Computed values

| formula | space group | method | density of states within about 0.2 eV of the Fermi energy [states/eV per atom] | Fermi-surface average of vF [10⁵ m/s] |
|---|---|---|---|---|
| PbAgLi2 | F-43m | rev-vdW-DF2 | 0.274 | 10.01 |